DFT results

| formula | case | functional | minimum adsorbate–surface O–Ir distance [angstrom] | O–H bond length in the adsorbate [angstrom] |
|---|---|---|---|---|
| OH adsorbed on Ir(111) precovered with 2.9 CH2CHCH2 per nm² | 1.03 nm² cell | rev-vdW-DF2 | 2.01 | 0.97 |